Calculated properties

Formula; Symmetry; Method; Remark; Mixing energy relative to Ba2IrBiO6 and Sr2IrBiO6 in the P-1 structure [meV per atom]
BaSrIrBiO6; No. 1; HSEsol; doubtful; 9.253